Calculated properties

γ′-GaSe (space group R-3m) by r2SCAN => r2SCAN starting-point direct band gap 1.33 eV; vs experimental value: GaSe (ε, P-6m2): smallest direct gap = 2.03 eV (single crystal, optical absorption)
SrTa2N4 (space group P2/m) by r2SCAN => total magnetic moment per atom 0.00 Bohr magnetons per atom